Relaxed structures from a DFT study of the reaction TiCl3* → TiCl2* + Cl* (further dissociation; following TiCl4 → TiCl3* + Cl*; the grafted Ti is bonded to one N of the surface) on bare TiN(100)

They can include metastable forms and reference structures, such as a clean host or a free molecule. Learned potentials proposed many of the starting structures, and made any amorphous part.

A slab (Cl4N52Ti53, net moment 0.8 μB), relaxed in r2SCAN+rVV10 with the first 52 atoms held:
109
Lattice="10.77 0 0 0 10.77 0 0 0 22.5" pbc="T T F"
N 0 0 6
Ti 2.071 0.414 6
N 4.142 0.828 6
Ti 6.214 1.243 6
N 8.285 1.657 6
Ti 10.356 2.071 6
N 1.657 2.485 6
Ti 3.728 2.9 6
N 5.799 3.314 6
Ti 7.87 3.728 6
N 9.942 4.142 6
Ti 1.243 4.557 6
N 3.314 4.971 6
Ti 5.385 5.385 6
N 7.456 5.799 6
Ti 9.527 6.214 6
N 0.828 6.628 6
Ti 2.9 7.042 6
N 4.971 7.456 6
Ti 7.042 7.87 6
N 9.113 8.285 6
Ti 0.414 8.699 6
N 2.485 9.113 6
Ti 4.557 9.527 6
N 6.628 9.942 6
Ti 8.699 10.356 6
Ti 0 0 8.112
N 2.071 0.414 8.112
Ti 4.142 0.828 8.112
N 6.214 1.243 8.112
Ti 8.285 1.657 8.112
N 10.356 2.071 8.112
Ti 1.657 2.485 8.112
N 3.728 2.9 8.112
Ti 5.799 3.314 8.112
N 7.87 3.728 8.112
Ti 9.942 4.142 8.112
N 1.243 4.557 8.112
Ti 3.314 4.971 8.112
N 5.385 5.385 8.112
Ti 7.456 5.799 8.112
N 9.527 6.214 8.112
Ti 0.828 6.628 8.112
N 2.9 7.042 8.112
Ti 4.971 7.456 8.112
N 7.042 7.87 8.112
Ti 9.113 8.285 8.112
N 0.414 8.699 8.112
Ti 2.485 9.113 8.112
N 4.557 9.527 8.112
Ti 6.628 9.942 8.112
N 8.699 10.356 8.112
N 10.768 0.002 10.239
Ti 2.063 0.439 10.215
N 4.145 0.829 10.241
Ti 6.222 1.273 10.23
Ti 10.356 2.076 10.221
Ti 3.722 2.897 10.226
Ti 1.243 4.531 10.216
N 3.318 4.971 10.242
Ti 5.412 5.367 10.238
Ti 9.513 6.199 10.219
N 0.83 6.625 10.236
Ti 2.907 7.039 10.218
N 4.974 7.452 10.241
Ti 7.044 7.848 10.23
N 9.114 8.288 10.239
Ti 0.418 8.703 10.218
N 2.486 9.118 10.235
Ti 4.555 9.533 10.221
N 6.626 9.944 10.243
Ti 8.692 10.379 10.231
N 8.285 1.662 10.262
N 1.656 2.485 10.261
N 5.798 3.315 10.263
N 9.936 4.139 10.25
N 7.46 5.792 10.26
Ti 7.859 3.722 10.392
Ti 0.019 -0.001 12.234
Ti 4.13 0.811 12.236
Ti 3.289 4.979 12.238
Ti 0.834 6.655 12.223
Ti 4.957 7.458 12.235
Ti 9.128 8.302 12.229
Ti 2.489 9.108 12.227
Ti 6.617 9.929 12.233
N 2.075 0.397 12.342
N 6.2 1.218 12.346
N 10.367 2.067 12.302
N 3.691 2.889 12.297
Ti 10.041 4.151 12.25
N 1.25 4.578 12.34
N 5.365 5.401 12.35
N 9.556 6.226 12.341
Ti 8.298 1.589 12.357
Ti 5.717 3.303 12.372
Ti 7.465 5.871 12.354
N 2.899 7.046 12.379
N 7.039 7.894 12.358
N 0.421 8.701 12.38
N 4.552 9.524 12.38
N 8.708 10.331 12.356
Ti 1.678 2.465 12.478
N 7.882 3.73 12.475
Ti 7.568 3.657 14.405
Cl 1.62 2.507 14.798
Cl 8.501 1.593 14.914
Cl 5.352 3.235 14.915
Cl 7.664 5.926 14.931

A slab (Cl4N52Ti53), relaxed in r2SCAN+rVV10 with the first 52 atoms held:
109
Lattice="10.77 0 0 0 10.77 0 0 0 22.5" pbc="T T F"
N 0 0 6
Ti 2.071 0.414 6
N 4.142 0.828 6
Ti 6.214 1.243 6
N 8.285 1.657 6
Ti 10.356 2.071 6
N 1.657 2.485 6
Ti 3.728 2.9 6
N 5.799 3.314 6
Ti 7.87 3.728 6
N 9.942 4.142 6
Ti 1.243 4.557 6
N 3.314 4.971 6
Ti 5.385 5.385 6
N 7.456 5.799 6
Ti 9.527 6.214 6
N 0.828 6.628 6
Ti 2.9 7.042 6
N 4.971 7.456 6
Ti 7.042 7.87 6
N 9.113 8.285 6
Ti 0.414 8.699 6
N 2.485 9.113 6
Ti 4.557 9.527 6
N 6.628 9.942 6
Ti 8.699 10.356 6
Ti 0 0 8.112
N 2.071 0.414 8.112
Ti 4.142 0.828 8.112
N 6.214 1.243 8.112
Ti 8.285 1.657 8.112
N 10.356 2.071 8.112
Ti 1.657 2.485 8.112
N 3.728 2.9 8.112
Ti 5.799 3.314 8.112
N 7.87 3.728 8.112
Ti 9.942 4.142 8.112
N 1.243 4.557 8.112
Ti 3.314 4.971 8.112
N 5.385 5.385 8.112
Ti 7.456 5.799 8.112
N 9.527 6.214 8.112
Ti 0.828 6.628 8.112
N 2.9 7.042 8.112
Ti 4.971 7.456 8.112
N 7.042 7.87 8.112
Ti 9.113 8.285 8.112
N 0.414 8.699 8.112
Ti 2.485 9.113 8.112
N 4.557 9.527 8.112
Ti 6.628 9.942 8.112
N 8.699 10.356 8.112
N -0.001 0.002 10.243
Ti 2.063 0.436 10.218
N 4.144 0.827 10.24
Ti 6.221 1.267 10.221
N 8.288 1.656 10.249
Ti 10.359 2.081 10.227
Ti 3.712 2.895 10.224
Ti 1.235 4.53 10.222
N 3.312 4.97 10.245
Ti 5.405 5.372 10.227
Ti 9.51 6.219 10.236
N 0.826 6.624 10.243
Ti 2.898 7.04 10.22
N 4.977 7.454 10.241
Ti 7.073 7.854 10.232
Ti 0.391 8.696 10.209
N 2.481 9.116 10.235
Ti 4.559 9.529 10.218
N 6.628 9.942 10.242
Ti 8.699 10.355 10.225
N 1.656 2.485 10.269
N 5.799 3.316 10.254
N 9.938 4.144 10.263
N 7.458 5.796 10.257
N 9.114 8.285 10.266
Ti 7.876 3.728 10.368
Ti 4.134 0.81 12.237
Ti 3.293 4.981 12.24
Ti 0.826 6.655 12.235
Ti 4.947 7.457 12.23
Ti 2.495 9.109 12.222
Ti 6.618 9.924 12.235
Ti 0.018 10.768 12.242
N 2.076 0.394 12.339
N 6.192 1.22 12.338
Ti 8.29 1.583 12.328
N 10.367 2.059 12.316
Ti 5.721 3.298 12.313
Ti 10.027 4.143 12.313
N 1.25 4.576 12.347
N 5.354 5.395 12.337
Ti 7.448 5.88 12.346
N 9.548 6.228 12.34
N 7.029 7.893 12.345
N 0.441 8.704 12.313
N 8.701 10.347 12.301
N 3.727 2.896 12.35
N 7.87 3.726 12.415
N 2.897 7.046 12.381
N 4.552 9.525 12.378
Ti 1.671 2.461 12.491
Ti 9.136 8.322 12.485
Ti 7.811 3.686 14.3
Cl 1.64 2.473 14.802
Cl 9.284 8.518 14.783
Cl 8.287 1.528 14.902
Cl 7.287 5.807 14.932

A slab (Cl4N52Ti53, net moment 0.9 μB), relaxed in r2SCAN+rVV10 with the first 52 atoms held:
109
Lattice="10.77 0 0 0 10.77 0 0 0 22.5" pbc="T T F"
N 0 0 6
Ti 2.071 0.414 6
N 4.142 0.828 6
Ti 6.214 1.243 6
N 8.285 1.657 6
Ti 10.356 2.071 6
N 1.657 2.485 6
Ti 3.728 2.9 6
N 5.799 3.314 6
Ti 7.87 3.728 6
N 9.942 4.142 6
Ti 1.243 4.557 6
N 3.314 4.971 6
Ti 5.385 5.385 6
N 7.456 5.799 6
Ti 9.527 6.214 6
N 0.828 6.628 6
Ti 2.9 7.042 6
N 4.971 7.456 6
Ti 7.042 7.87 6
N 9.113 8.285 6
Ti 0.414 8.699 6
N 2.485 9.113 6
Ti 4.557 9.527 6
N 6.628 9.942 6
Ti 8.699 10.356 6
Ti 0 0 8.112
N 2.071 0.414 8.112
Ti 4.142 0.828 8.112
N 6.214 1.243 8.112
Ti 8.285 1.657 8.112
N 10.356 2.071 8.112
Ti 1.657 2.485 8.112
N 3.728 2.9 8.112
Ti 5.799 3.314 8.112
N 7.87 3.728 8.112
Ti 9.942 4.142 8.112
N 1.243 4.557 8.112
Ti 3.314 4.971 8.112
N 5.385 5.385 8.112
Ti 7.456 5.799 8.112
N 9.527 6.214 8.112
Ti 0.828 6.628 8.112
N 2.9 7.042 8.112
Ti 4.971 7.456 8.112
N 7.042 7.87 8.112
Ti 9.113 8.285 8.112
N 0.414 8.699 8.112
Ti 2.485 9.113 8.112
N 4.557 9.527 8.112
Ti 6.628 9.942 8.112
N 8.699 10.356 8.112
N -0.001 0.001 10.24
Ti 2.064 0.446 10.21
N 4.14 0.834 10.242
Ti 6.215 1.26 10.222
Ti 10.361 2.083 10.228
Ti 3.7 2.919 10.225
Ti 1.272 4.537 10.225
Ti 5.381 5.373 10.228
Ti 9.524 6.196 10.221
N 0.83 6.622 10.242
Ti 2.906 7.011 10.21
N 4.972 7.454 10.24
Ti 7.049 7.847 10.232
N 9.116 8.287 10.238
Ti 0.419 8.698 10.221
N 2.486 9.113 10.236
Ti 4.554 9.528 10.221
N 6.625 9.939 10.238
Ti 8.692 10.381 10.232
N 8.284 1.663 10.256
N 1.654 2.486 10.273
N 5.795 3.315 10.259
N 9.946 4.141 10.259
N 3.317 4.97 10.272
N 7.457 5.795 10.256
Ti 7.869 3.729 10.376
Ti 0.019 0 12.237
Ti 4.135 0.808 12.233
Ti 0.836 6.649 12.233
Ti 4.952 7.455 12.237
Ti 9.128 8.3 12.23
Ti 2.485 9.114 12.223
Ti 6.613 9.926 12.23
N 2.079 0.391 12.316
Ti 8.288 1.578 12.342
N 10.355 2.06 12.302
N 3.728 2.891 12.347
Ti 5.727 3.312 12.282
Ti 10.013 4.146 12.282
N 1.243 4.565 12.347
N 5.385 5.397 12.303
Ti 7.455 5.879 12.342
N 2.892 7.065 12.317
N 6.194 1.225 12.352
N 7.87 3.729 12.42
N 9.547 6.231 12.352
N 7.035 7.899 12.358
N 0.423 8.701 12.381
N 4.548 9.526 12.38
N 8.706 10.328 12.357
Ti 1.668 2.463 12.494
Ti 3.301 4.992 12.495
Ti 7.872 3.728 14.343
Cl 1.499 2.261 14.787
Cl 3.469 5.191 14.788
Cl 8.288 1.55 14.941
Cl 7.452 5.906 14.942

A slab (Cl4N52Ti53), relaxed in r2SCAN+rVV10 with the first 52 atoms held:
109
Lattice="10.77 0 0 0 10.77 0 0 0 22.5" pbc="T T F"
N 0 0 6
Ti 2.071 0.414 6
N 4.142 0.828 6
Ti 6.214 1.243 6
N 8.285 1.657 6
Ti 10.356 2.071 6
N 1.657 2.485 6
Ti 3.728 2.9 6
N 5.799 3.314 6
Ti 7.87 3.728 6
N 9.942 4.142 6
Ti 1.243 4.557 6
N 3.314 4.971 6
Ti 5.385 5.385 6
N 7.456 5.799 6
Ti 9.527 6.214 6
N 0.828 6.628 6
Ti 2.9 7.042 6
N 4.971 7.456 6
Ti 7.042 7.87 6
N 9.113 8.285 6
Ti 0.414 8.699 6
N 2.485 9.113 6
Ti 4.557 9.527 6
N 6.628 9.942 6
Ti 8.699 10.356 6
Ti 0 0 8.112
N 2.071 0.414 8.112
Ti 4.142 0.828 8.112
N 6.214 1.243 8.112
Ti 8.285 1.657 8.112
N 10.356 2.071 8.112
Ti 1.657 2.485 8.112
N 3.728 2.9 8.112
Ti 5.799 3.314 8.112
N 7.87 3.728 8.112
Ti 9.942 4.142 8.112
N 1.243 4.557 8.112
Ti 3.314 4.971 8.112
N 5.385 5.385 8.112
Ti 7.456 5.799 8.112
N 9.527 6.214 8.112
Ti 0.828 6.628 8.112
N 2.9 7.042 8.112
Ti 4.971 7.456 8.112
N 7.042 7.87 8.112
Ti 9.113 8.285 8.112
N 0.414 8.699 8.112
Ti 2.485 9.113 8.112
N 4.557 9.527 8.112
Ti 6.628 9.942 8.112
N 8.699 10.356 8.112
N 0 -0.001 10.237
Ti 2.064 0.444 10.216
N 4.142 0.827 10.241
Ti 6.206 1.267 10.23
N 8.289 1.655 10.241
Ti 10.376 2.067 10.216
Ti 3.716 2.918 10.229
Ti 7.857 3.745 10.225
N 9.941 4.146 10.245
Ti 1.254 4.531 10.223
Ti 9.517 6.239 10.223
N 0.829 6.624 10.245
Ti 2.911 7.026 10.224
Ti 7.054 7.852 10.229
Ti 0.395 8.702 10.216
N 2.481 9.115 10.241
Ti 4.565 9.503 10.229
N 6.629 9.943 10.241
Ti 8.706 10.326 10.216
N 1.658 2.486 10.267
N 5.795 3.319 10.251
N 3.316 4.973 10.26
N 7.455 5.798 10.26
N 4.975 7.451 10.251
N 9.112 8.285 10.266
Ti 5.386 5.385 10.37
Ti 0 -0.001 12.239
Ti 4.129 0.813 12.235
Ti 8.293 1.657 12.225
Ti 9.962 4.119 12.236
Ti 0.808 6.653 12.236
Ti 2.477 9.114 12.224
Ti 6.642 9.957 12.234
N 2.07 0.399 12.334
N 10.344 2.064 12.334
N 3.72 2.883 12.313
Ti 5.82 3.229 12.336
N 7.897 3.715 12.349
N 1.225 4.566 12.348
Ti 3.227 4.952 12.316
Ti 7.543 5.818 12.315
N 9.545 6.204 12.349
N 2.874 7.054 12.349
Ti 4.951 7.542 12.336
N 7.051 7.887 12.314
N 0.426 8.707 12.334
N 8.701 10.371 12.334
N 6.224 1.215 12.358
N 5.385 5.385 12.419
N 4.547 9.555 12.358
Ti 1.654 2.454 12.487
Ti 9.116 8.313 12.487
Ti 5.387 5.386 14.3
Cl 1.661 2.465 14.797
Cl 9.104 8.304 14.798
Cl 5.814 3.215 14.917
Cl 4.954 7.555 14.918
